First-principles data

crystal & symmetry & case & method & result \\
\hline
bcc vanadium metal & - & - & rVV10 & average DOS within approximately ±0.4 eV of the Fermi level 1.653 states/eV per atom \\
monoclinic Sn$_{2}$ZrF$_{8}$ & C2/m & Au$_{\mathrm{Sn}}$, site fraction 1/6 & DFT-HSE06 & calculated largest eigenvalue gap in the neighborhood of the Fermi level 3.249 eV; calculated E$_{LUMO}$ − E$_{HOMO}$ 0.341 eV; cell spin magnetic moment 1 Bohr magnetons; maximum spin magnetic moment on a single atom 0.491 Bohr magnetons \\
hexagonal Ca$_{3}$AuIn$_{3}$Ge$_{2}$ & P$\bar{6}$2m & - & v2-sregTM & calculated energy gap 0.0 eV \\
hexagonal CoNi$_{3}$ & P$\bar{6}$m2 & - & SevenNet-0 (machine-learned potential) & mean atomic volume 11 Å³/atom \\